tetragonal ScAl₄As₅ (I4̄, tetragonal) by r²SCAN → lowest ω_opt(Γ) (< 0 if imaginary) 99.03 cm⁻¹